crystal, symmetry, case, theory, result, experiment
Li8ZrW6N12, C2/m, temperature: 300, Boltzmann equation in r2SCAN, "lattice thermal conductivity (κxx + κyy + κzz)/3 at room temperature (r2SCAN, BTE) 32.39 W/(m K); lowest directional κL at room temperature (r2SCAN) 5.66 W/(m K); lattice thermal conductivity anisotropy κ_max/κ_min at room temperature (r2SCAN) 8.4; average frequency-normalised phonon broadening at room temperature at the r2SCAN level 0.5 %", -
zinc-blende CdSe, F-43m, "temperature: 300, grain: 50", Boltzmann equation in r2SCAN, "lattice thermal conductivity (κxx + κyy + κzz)/3 at room temperature (r2SCAN, BTE) 8.25 W/(m K); minimum over directions of the lattice thermal conductivity κl at room temperature from r2SCAN Boltzmann transport 8.25 W/(m K); r2SCAN Boltzmann-transport lattice thermal conductivity anisotropy (highest/lowest direction) at room temperature 1.00; r2SCAN BTE mode-averaged phonon linewidth normalized by frequency at room temperature 2.77 %; r2SCAN BTE coherent share of κ_lat at room temperature 1.76 %; direction-averaged κL (r2SCAN, 300 K, 50 nm grains) 2.5 W/(m K)", "CdSe (P63mc): thermal conductivity = 9 W/(m K) (300 K, approximate)"